DFT results

r²SCAN gives Hf substituting for Y (next to 6 S) in Y6Se2S3 (space group C2/m) (1 in 18) a substitution energy of 2.29 eV.